Calculations on the short-circuited Pt(110)/Pca2_1-Hf$_{0.5}$Zr$_{0.5}$O$_2$(001)/Pt(110) heterostructure (8 cation planes thick, ordered alloy, fcc Pt strained to fit the film, abrupt single-domain model, polarization counted from cubic fluorite, polarized from bottom to top, with one O vacancy in the outermost layer at the bottom interface, one per 79 Å², neutral cell, planes counted from the interface that the polarization points away from) with r²SCAN+rVV10 (remark: not checked against measurements; the electrode is strained by up to 5.7%; an electrode reconstructed) yield a cation–anion polar displacement along the film normal in cation plane 2 of 0.32 angstrom, a cation–anion polar displacement along the film normal in cation plane 3 of 0.33 angstrom, a cation–anion polar displacement along the film normal in cation plane 4 of 0.33 angstrom, a cation–anion polar displacement along the film normal in cation plane 5 of 0.34 angstrom, a cation–anion polar displacement along the film normal in cation plane 6 of 0.34 angstrom and a cation–anion polar displacement along the film normal in cation plane 7 of 0.36 angstrom.

Calculations on a short-circuited CoAl(110)/HfO$_2$(001)/CoAl(110) capacitor with a ferroelectric Pca2_1 film (monodomain film of 8 cation layers, abrupt interfaces, CoAl in the CsCl structure strained to match it, cubic fluorite as the nonpolar reference, layer 1 at the tail of the polarization vector) with r²SCAN+rVV10 (remark: not checked against measurements; the electrode is strained by up to 7.3%) yield a cation–anion polar displacement along the film normal in cation plane 2 of 0.33 angstrom, a cation–anion polar displacement along the film normal in cation plane 3 of 0.33 angstrom, a cation–anion polar displacement along the film normal in cation plane 4 of 0.33 angstrom, a cation–anion polar displacement along the film normal in cation plane 5 of 0.34 angstrom, a cation–anion polar displacement along the film normal in cation plane 6 of 0.35 angstrom and a cation–anion polar displacement along the film normal in cation plane 7 of 0.36 angstrom.